Simulation summary

| compound | space group | case | method | result |
|---|---|---|---|---|
| Co2TaP2 | P-3m1, trigonal | cell parameters taken from ZrCo2P2 | vdW-DF3-opt2 | electronic density of states near the Fermi level (within about 0.2 eV) 0.581 states/eV per atom |
| BiIn3ZnTe4 | P1, triclinic | - | PET-OMat-S+D3(BJ) (machine-learned potential) | mean atomic volume 34 Å³/atom |
| ZnZr2Ag2 | I4/mmm, tetragonal | - | PET-MAD-S 1.6 (machine-learned potential) | enthalpy of formation -0.1 eV atom⁻¹ |
| ZnPd2MgCa | I-4m2, tetragonal | - | DFT (LDA) | electronic density of states near the Fermi level (within about 0.2 eV) 0.360 states/eV per atom |